DFT results

At the r²SCAN level, Rh_i in amorphous Na$_{2}$Si$_{2}$O$_{5}$ (charge state -1, ground-state site in each structural model, averaged over models) (remark: a learned potential made the glass) shows a Bader charge of Rh of -0.49 e and a net spin moment of 0.0 μB.
According to r²SCAN, vacancy-mediated Rh diffusion in NTi [#225] (on the Ti sublattice, in a pair with one Ti vacancy) has a Bader charge of Rh (in the lowest state) of 0.90 e, a magnetic moment of Rh (in the lowest state) of 0 μB, a relaxation volume (in the lowest state) of -1.7 Å³ and a shortest Rh-N distance (in the lowest state) of 2.08 Å.
According to r²SCAN, Rh_i in amorphous Si$_{2}$N$_{2}$O (charge state +2, ground-state site in each structural model, averaged over models) (remark: a learned potential made the glass; the guest binds to a flaw of the glass in some cells) has a Bader charge of Rh of 0.86 e and a net spin moment of 1 μB.
According to r2SCAN on r2SCAN+rVV10 geometries, a surface Rh atom (bonded to 9 Rh, and to Cl and Si of the adsorbate; 0.1 Å above the adsorbate-free surface's top heavy atom) beside the adsorbed product of the step SiCl4 → SiCl3* + Cl* on bare Rh(111) slab (adsorbed at an areal density of 1.01/nm²) (remark: the product may have lower forms) has a Bader charge of Rh (ground state) of 0.06 e and a Bader charge of Rh (with the core hole, counting its charge) of -0.06 e.